First-principles data

cubic RbCoCl3 (rubidium cobalt chloride) (Pm-3m, No. 221) by r2SCAN+U+rVV10 -> magnetic moment 0.0 μB/atom
tetragonal Ta5Ni2C3 (tantalum nickel carbide) (I4/mmm, No. 139) by r2SCAN -> magnetic moment 0.0 μB/atom
orthorhombic Na2CdS2 (sodium cadmium sulfide) (Pbcn, No. 60) by r2SCAN -> magnetic moment 0.0 μB/atom
orthorhombic AgHgSBr (Pmma, No. 51) by r2SCAN+D4 -> magnetic moment 0.0 μB/atom
cubic intermetallic Mn2ZrSn (Fm-3m, No. 225) by r2SCAN -> magnetic moment 1.5 μB/atom
hexagonal intermetallic Zr2Re3Os (P63/mmc, No. 194) by PBE -> magnetic moment 0.0 μB/atom
PtSbAs (Pmn21) by r2SCAN+rVV10 -> magnetic moment 0.0 μB/atom
tetragonal Li3F5 (lithium fluoride) (P42/m, No. 84) by PBE -> magnetic moment 0.0 μB/atom
triclinic BPH2F6 (P1, No. 1) by r2SCAN+D4 -> magnetic moment 0.0 μB/atom
cubic intermetallic W3Os (Pm-3n, No. 223) by r2SCAN -> magnetic moment 0.0 μB/atom
Zr2Co3Si (R-3m) by r2SCAN -> magnetic moment 0.0 μB/atom
Sr2BN2Cl (R-3m) by r2SCAN+rVV10 -> magnetic moment 0.0 μB/atom